Simulation summary

Q: What does transition-state theory on rev-vdW-DF2//r2SCAN+rVV10 give for tricarbonyl(1,3-cyclohexadiene)ruthenium adsorbed on a full inhibitor layer of butylphosphonic acid (bound by BuPO3H2 + OH* → PC4H10O3* + H2O; 0.7 per nm²) on methylated amorphous SiO2 (a model of SiOCH), with 2.8 Si-CH3 and 1.4 OH per nm² (1.45 nm² cell, gas at 10 Pa) (remark: not checked against measurements; one patch of a glass that a learned potential made; the slab may have a lower form; with estimated vibrations)?
A: The log10(equilibrium coverage) of the molecularly adsorbed species at 250 °C, as a fraction of sites and with reactions neglected is -9.2.